a single Pd adatom at a close-packed step of Cu(100) by transition-state theory on r²SCAN+rVV10 (remark: this method missed its lab check on barriers; the prefactor is assumed, and may be tenfold off) => kex,down per path (T = 25 °C) 32 s⁻¹, kex,down per path (T = 100 °C) 5100 s⁻¹, kex,down per path (T = 250 °C) 1.7e+06 s⁻¹, kex,down per path (T = 400 °C) 4.1e+07 s⁻¹
aqueous protolysis reaction [Co(C3H4N2)(H2O)5]³⁺ ⇄ [Co(C3H4N2)(OH)(H2O)4]²⁺ + H⁺, ligand, in any protonation state: imidazole by r²SCAN-D4/SMD//B3LYP-D4 with 12 explicit outer waters (remark: the same calculation in ωB97M-V/SMD missed its lab check; the method's mean absolute error on like measurements is 2.6 log units; a species may have a lower form) => pKa (25 °C) 1.9
HfOF2 (amorphous), reaction Hf* + 4 F* + 2 SiI4(g) → Hf vacancy + HfF2I2(g) + 2 SiFI3(g) at a top Hf atom (originally bonded to 6 F), simulation cell with a 1.39 nm² cross-section parallel to the surface by r²SCAN+rVV10 (remark: this method missed its lab check on which materials etch; one site of one small amorphous model) => energy of the overall reaction per atom removed 2.45 eV
diamond cubic Si (space group #227), Au at a substitutional site next to an interstitial Na atom, charge -1, spin 1/2, about C1 symmetry, nucleus: Si with 3 Si at 2.32 to 2.40 Å, 1 Au at 2.46 Å and 1 Na at 2.76 Å, 3.85 Å from the atom with the most spin by r²SCAN on HSE06 geometries => site spin magnetisation (Voronoi-cell integration) 0.069 electrons
hydroxylated α-cristobalite SiO2(101) with 4.9 single silanols per nm², reaction O-Co(EtCp)* + H2O → O-Co(OH)* + EtCpH (co-reactant's ligand exchange; following O-H* + Co(EtCp)2 → O-Co(EtCp)* + EtCpH; the grafted Co is bonded to one O and one OH of the surface), cell cross-section 1.63 nm² parallel to the surface by transition-state theory on RPBE//r²SCAN+rVV10 (remark: r2SCAN+rVV10 missed its lab check on barriers; a spin crossing wasn't calculated) => log₁₀ of the rate of crossing the barrier from the gas, per free site, in s⁻¹, at p = 1 Torr and T = 100 °C -4.3, log₁₀ of the rate of crossing the barrier from the gas, per free site, in s⁻¹, at p = 1 Torr and T = 200 °C -3.0, log₁₀ of the rate of crossing the barrier from the gas, per free site, in s⁻¹, at p = 1 Torr and T = 300 °C -2.1, log₁₀ of the rate of crossing the barrier from the gas, per free site, in s⁻¹, at p = 1 Torr and T = 400 °C -1.5
amorphous indium gallium zinc oxide with an atomic ratio of In:Ga:Zn = 2:1:3, In atom (bonded to 5 O; 2.92 Å from the defect) at interstitial H (charge -1; as a hydroxyl; nearest metals Zn at 2.5 Å, Ga at 2.7 Å, Zn at 2.7 Å, In at 2.9 Å and In at 2.9 Å) by r²SCAN (remark: such values missed their lab check, which had only other elements; a learned potential made the glass; it may ionize in a larger cell; metals trap two of the electrons, and in HSE06 such forms are almost never as stable as charge +1; includes a lasting rearrangement of the glass) => ¹¹⁵In C_Q 310 MHz, asymmetry parameter of the nuclear quadrupole interaction 0.62
BN (space group #216), Cu at the B position, N↑ − N↓ equivalent to 1 μB at q = -1 and 0 μB at q = -2 by HSE06 (remark: such values missed their lab check) => reorganisation energy λ for q = -1, starting at the q = -2 equilibrium geometry 0.44 eV, Huang-Rhys parameter for charge state -1, from the relaxed geometry of charge state -2 3.7, effective phonon energy ħΩ in charge state -1, along the -1/-2 configuration coordinate 104 meV, reorganisation energy λ for q = -2, starting at the q = -1 equilibrium geometry 0.44 eV, Huang-Rhys parameter for charge state -2, from the relaxed geometry of charge state -1 3.7, effective phonon energy ħΩ in charge state -2, along the -1/-2 configuration coordinate 105 meV
amorphous ternary oxide containing indium and zinc in a mole ratio of 1 to 2, O atom (neighbours In at 2.05 Å (which has 4 O), In at 2.15 Å (5 O), In at 2.27 Å (5 O); 2.35 Å from the defect) at an O vacancy (charge +2; the missing O was bonded to 2 In and 2 Zn; nearest metals Zn at 2.2 Å, In at 2.5 Å, Zn at 2.6 Å, In at 2.6 Å and Zn at 3.3 Å) by HSE06 on r²SCAN geometries (remark: such values missed their lab check; a learned potential made the glass) => C_Q(¹⁷O) 5.85 MHz, asymmetry parameter of the nuclear quadrupole interaction 0.14
clean c-TaN(100) with a distorted structure, surface Ta atom (bonded to 5 N, and to Mo of the adsorbate; 0.5 Å below the adsorbate-free surface's top heavy atom) beside the adsorbed product of the step MoO2Cl2 → MoO2Cl* + Cl*, coverage 0.65 × 10¹⁴ cm⁻² by PBEsol ΔSCF on r²SCAN+rVV10 geometries (remark: its lab check passed, but had no case like this; the thin slab distorts; the surface is metastable, as it has a lower form; the program warned about the relaxation's electronic state; the slab is probably too thin, so it may be 0.4 eV off; the product may have lower forms) => Ta 4f7/2 BE shift from the substrate signal -0.56 eV
slab model of the orthorhombic Pca21 Hf0.5Zr0.5O2 (101) surface (free-standing, 8 cation layers), spontaneous polarization along c, Hf/Zr/Hf/Zr plane sequence, top and bottom surfaces each with 1 HCl added per 37 Å² by PBEsol on r²SCAN+rVV10 geometries (remark: not checked against measurements; includes the effect of the field from its faces' net charge; it may have no barrier to the lower form; only metastable) => slab energy in excess of the bulk crystal and free HCl at 0 K, divided by the total area of both surfaces 0.730 J m-2, energy above the monoclinic bulk (space group P21/c), with HCl referenced to the free molecule at 0 K 265.0 meV per cation
ZrSi2 (space group #63), Mn at the Si position, lowest-energy inequivalent site by PBEsol on r²SCAN geometries (remark: not checked against measurements) => defect formation energy of dissolved Mn, chemical potentials fixed by bulk Mn and bulk Si 1.31 eV
amorphous In-Ga-Zn oxide (In:Ga:Zn = 1:3:6), O atom (bonded to 1 In and 2 Zn; 2.88 Å from the defect) at an O vacancy holding two H (charge +2; as one H on metal and a hydroxyl; the missing O was bonded to 4 Zn; nearest metals Zn at 1.8 Å, Zn at 2.1 Å, Zn at 2.7 Å, Zn at 2.9 Å and Ga at 3.5 Å) by HSE06 on r²SCAN geometries (remark: such values missed their lab check; a learned potential made the glass) => C_Q(¹⁷O) 5.05 MHz
wurtzite GaN (space group P63mc), Mn on Ga's site next to Sc on Ga's site, charge -1, spin 5/2, about Cs symmetry, nucleus: Ga with 4 N at 1.90 to 1.97 Å, 3.18 Å from the atom with the most spin, mean of 2 alike by PBEsol on HSE06 geometries => e²qQ/h for ⁶⁹Ga -11.4 MHz, site spin magnetisation (Voronoi-cell integration) 0.011 electrons
wurtzite AlN co-doped with In (16.7% of cation sites) and La (16.7% of cation sites), 0 GPa, Al32In8La8N48 quasirandom supercell, single configuration by r²SCAN+rVV10 => average Born effective charge of Al perpendicular to the c axis 2.62 e, mean Born dynamical charge of Al along [0001] or [001] (c axis) 2.74 e, average Born effective charge of In perpendicular to the c axis 2.72 e, mean Born dynamical charge of In along [0001] or [001] (c axis) 2.92 e, average Born effective charge of La perpendicular to the c axis 3.82 e, mean Born dynamical charge of La along [0001] or [001] (c axis) 3.86 e
Mo3Si (space group Pm-3n), Be on Si's site, rich limits set by the pure elements or spontaneous vacancies, ignoring other compounds by RPBE on r²SCAN geometries (remark: not checked against measurements) => dissolution energy of Be from bulk Be (Mo-rich) -0.39 eV, dissolution energy of Be from bulk Be (Si-rich) 0.84 eV
aqueous F⁻-induced Si–Si bond cleavage in SiH3–SiH3, a cluster model for silicon, explicit solvation by 2 further H2O, 1 mol dm⁻³ etchant, by an associative mechanism by PBE0-D3(BJ)/SMD//B3LYP-D4 (remark: this method missed its lab check) => Gibbs free energy of the product complex relative to the separated reactants at 25 °C -26.4 kJ/mol